Formula  Symmetry  Case  Functional  Computed electronic band gap [eV]
PtSn2S6  C2/m, #12  2D form, 2-layer stack  HSE06@PBE  2.29
AuNiPd2  P4/mmm, #123  -  HSE06  0.00